Computed values

Compound & Space group & System & Method & Remark & Result \\
\hline
Zn6AgTi7O21 & R3 & far pair & PBEsol & - & net spin moment of the cell 2 μB; largest spin moment on one atom 0.665 μB; interaction energy of the pair (negative for attraction) -0.163 eV \\
ordered TaMoS1.5Se2.5 & P3m1, trigonal & neutral S antisite on the Se site (site 1 of 5), supercell of 48 atoms & rVV10 & - & density of states within about 0.4 eV of the Fermi level 0.396 states/eV per atom \\
CoRu2 & P-3m1, trigonal & - & optB88-vdW & doubtful: it includes the strain energy of another functional's geometry & formation energy 0.20 eV/atom \\
As2Nb3P(010) surface & Imm2, orthorhombic & 5.1 Å thick & GAM & - & work function 4.46 eV \\
ScPd7P2 & I4/mmm & - & mBEEF & - & density of states within about 0.4 eV of the Fermi level 0.353 states/eV per atom \\
ZrTi3Se8 & - & neutral Zr-on-Ti antisite in a sheet, 36-atom cell, from the pure elements & r2SCAN & - & formation energy -0.77 eV \\
BGaP2(11-20) surface & P3m1, trigonal & 3.5 Å thick & HSE06 & - & calculated band gap 2.10 eV \\
BaBi4In & F-43m, cubic & Sb-for-Bi substitution, 25% Sb doping & WC & doubtful: the cells may differ in a second way, such as a distortion that only some of them made, so their differences needn't come from the stated change & density of states within about 0.4 eV of the Fermi level 0.493 states/eV per atom \\
HfNb2P & Cmcm, orthorhombic & Mo-for-Hf substitution, on 1 of 6 sublattice sites & vdW-DF2 & doubtful: it includes the strain energy of another functional's geometry & substitution energy 1.34 eV \\
In2Ga6P7As & R3m & Hg substituting for Ga (site 6 of 6), 1 in 18 & WC & doubtful: it includes the strain energy of another functional's geometry & substitution energy 1.62 eV \\
F5SrY & C2/m, monoclinic & - & r2SCAN50 & - & calculated band gap 12.21 eV \\
Cu5GePd6(010) surface & Cmmm, orthorhombic & 12.6 Å thick & BEEF-vdW & - & work function 4.96 eV \\
AgAlCo2 & P3m1, trigonal & - & PBEsol & - & elastic constant C12 139.9 GPa; elastic constant C13 94.42 GPa; elastic constant C33 266.4 GPa; elastic constant C44 57.92 GPa; largest spin moment on one atom 1.831 μB; Poisson's ratio (Hill average) 0.335 \\
AsGeLa2Ni2 & P-6m2, hexagonal & neutral native Ge interstitial, supercell of 24 atoms & HSE06 & - & density of states within about 0.4 eV of the Fermi level 0.335 states/eV per atom \\
LaAgF4 & P4/mmm & (101) surface, 9.9 Å film & vdW-DF-cx & - & electron affinity 3.22 eV \\
Ga2SrZn3 & P6/mmm, hexagonal & neutral Ga vacancy, supercell of 36 atoms & r2SCAN+SOC & - & density of states within about 0.4 eV of the Fermi level 0.303 states/eV per atom \\